Computed values

- Cu3O4 (Pnnm, orthorhombic): DFT-r2SCAN density 5.38 g/cm³, energy above competing phases 51 meV/atom, cohesive energy 3.89 eV/atom, states at Fermi level 0.20 per eV per atom